Calculated properties

* CoNbGe2 [P4/nmm]: r²SCAN a 3.685 angstrom, c lattice constant 8.655 angstrom
* Co$_4$Fe$_3$, film, in (001) orientation,, slab thickness ca. 10 Å, Miller indices {100} referred to the underlying cubic lattice: GGA-PBEsol work function φ 4.2 eV
* NiPV$_6$ [No. 143]: r²SCAN+rVV10 (remark: doubtful: it includes the strain energy of another functional's geometry) E$_{form}$ -0.4 eV per atom
* Hg2Zn3Se2Te3 [R3m], (11-20) surface, 8.6 Å film: HSE specific surface energy 0.2 J/m^2
* AlCuRh$_2$ (110) surface [No. 225], thickness t = 8.3 Å: r²SCAN+D3(BJ) density of states within about 0.2 eV of the Fermi energy 0.818 states/eV per atom
* InSiTe$_3$ [No. 162], Rh$_{\mathrm{Te}}$ defect, on 1 of 18 sublattice sites: DD-r²SCANH calculated max. energy gap near E$_F$ 0.547 eV, calculated electronic gap between occupied and empty levels 0.547 eV, net spin magnetisation per cell 1 μ_B, maximum atom-resolved spin moment 0.596 μ_B
* As$_2$CaCu$_2$F$_2$Pb [No. 74]: HSE V/N 18 Å³/atom
* C$_4$GeSi$_{14}$Sn [No. 6]: rSCAN density of states within about 0.4 eV of the Fermi energy 0.060 states/eV per atom
* B$_2$Ba$_2$O$_6$Sr [No. 166], Si$_{\mathrm{B}}$ defect, on 1 of 8 sublattice sites: r²SCAN+D3(BJ) net spin magnetisation per cell 1 μ_B, maximum atom-resolved spin moment 0.075 μ_B
* HfTiV2O8, (100) film, about 10 Å thick (on the ordered crystal's own axes), with S for the outermost O: r²SCAN net magnetic moment μ 0.2 μ_B/atom
* Nb2GaC [R-3m], In substituting for Ga, 1 in 7: r²SCAN a 3.152 angstrom, c lattice constant 20.67 angstrom, mean dopant–neighbour distance over the 12 closest atoms 3.054 angstrom, atomic volume change ΔΩ/Ω$_0$ 1.444 %
* AgCuHfIn, film, in (110) orientation,, ≈14 Å thick, Ag → Au substitution at the outermost Ag sites: r²SCAN density of states within about 0.2 eV of the Fermi energy 0.387 states/eV per atom
* HfMgO$_4$Zn [No. 74], P$_{\mathrm{O}}$ defect (next to 2 Hf, 1 Mg and 1 Zn), on 1 of 16 sublattice sites: HSE calculated electronic gap between occupied and empty levels 1.341 eV, net spin magnetisation per cell 1 μ_B, maximum atom-resolved spin moment 0.345 μ_B
* Ca3Pd2In3Ge [P31m], neutral Ca interstitial, 27-atom cell: GGA-PBEsol density of states within about 0.4 eV of the Fermi energy 0.431 states/eV per atom
* Ca3LaZn8 [P3]: r²SCAN a 5.605 angstrom, c lattice constant 8.772 angstrom
* Co2Ge [Pnma]: GGA-PBEsol E$_{form}$ -0.2 eV per atom